* As1 Li1 O1 Sr2 [P4/mmm]: SevenNet-l3i5+D3(BJ) (machine-learned potential) volume 20.7 Å³/atom
* MgGa2Se3Te [P1], +1.5% uniaxial strain along [010], other dimensions held: DD-RSH-CAM computed smallest direct gap 2.886 eV
* Au2 Bi1 Pb2 Sb1 [P-4m2]: SCAN+rVV10 energy of mixing from AuPbSb and AuPbBi in the F-43m structure -2.643 meV/atom
* Bi2 Ca1 S4 [R-3m]: HSE06+D3(BJ) computed smallest direct gap 1.742 eV, hole mass (harmonic mean over directions) 0.492 m_e
* Ag1 Au1 Pd1 Y1 [I-4m2]: PET-MAD-S 1.6 (machine-learned potential) energy of formation -0.65 eV/atom
* Ga4 S1 Se3 Te2 [Cm]: LDA mean electron mass 0.31 m_e
* C2 Ta1 Zr1 [P-3m1]: r²SCAN volume 12.0 Å³/atom
* Si1 Zr3 [I4/mmm]: r²SCAN+rVV10 computed band gap 0.00 eV; vs measured: Si1 Zr3 (Ti3P type, P42/n): band gap = 0 eV (a metal, no gap)
* Ag3 Cs2 Na1 Rb2 S4 [Fmm2]: r²SCAN density 4.601 g/cm³, mean distance to the nearest neighbour 2.943 Å, lattice constant a 9.096 Å, lattice constant b 9.124 Å, lattice constant c 15.86 Å, mean distance from the Ag site to its first shell of neighbours 2.983 Å
* Mg2Zn3 [R-3m]: PET-OMat-S (machine-learned potential) bulk modulus 48 GPa
* Al4 Cu1 Ir2 Pt1 [C222]: r²SCAN+SOC energy of formation -0.82 eV/atom
* Hf2Mn3Ir [R-3m]: HSE06 (remark: not the ground state) energy of formation -0.30 eV/atom
* In2 N5 Sc2 Y1 [C2/m]: LDA computed band gap 1.28 eV
* ε-MoO<sub>3</sub>: optB88-vdW (remark: without LO-TO splitting) top optical phonon 1012 cm-1; vs measured: MoO3 (α, orthorhombic, Pnma): highest zone-centre phonon = 995 cm⁻¹ (powder, Raman-active modes only, Raman scattering)
* Sc1 Zr3 [P-6m2]: HSE06 bulk modulus 85 GPa
* Mo1 Ni2 Si2 [P4/mbm]: HSE06 density of states within about 0.2 eV of the Fermi level 0.098 states/eV per atom
* Ga3 In2 N5 [Imm2]: PET-MAD-S 1.6 (machine-learned potential) shear modulus (Hill average) 82.16 GPa, Young's modulus (Hill average) 211.1 GPa, Poisson's ratio (Hill average) 0.285, Vickers hardness (empirical estimate) 12.41 GPa, longitudinal speed of sound in a polycrystal 6.467 km/s, transverse speed of sound in a polycrystal 3.547 km/s
* Co2 Sb2 Ta1 V1 [P-4m2]: HSE06 net moment 0.33 μB/atom
* Ga2 N1 P1 [R3m], +1.5% (0001) biaxial strain: r²SCAN volume 15.9 Å³/atom
* SrAg2PbCl6 [R-3], +1.5% uniaxial strain along [1-100]: HSE06 volume 30.2 Å³/atom
* Bi3AsS6 [R3m]: rVV10 mean electron mass 0.31 m_e
* Ni4 Pt1 [I4/m], -1.5% uniaxial strain parallel to [110]: HSE06 net moment 0.79 μB/atom
* L12 ZnPt3 [Pm-3m], on the lattice of MnPt3: r²SCAN (remark: without LO-TO splitting) top optical phonon 188 cm-1
* Al1 Ca1 Sr1 [P4/nmm], in the SrCaZn lattice: GGA-PBEsol density of states within about 0.2 eV of the Fermi level 1.108 states/eV per atom